Simulation summary

compound, system, theory, remark, occupied Kohn–Sham level of H with respect to the conduction-band bottom at charge -1 [eV]
interstitial H in amorphous Al-Sn-Zn oxide (Al:Sn:Zn = 1:2:4), mean over 5 sites with 2 Zn around the site, DFT-HSE06, a learned potential made the glass; probably too shallow; leaves out levels buried in the valence band, -2.15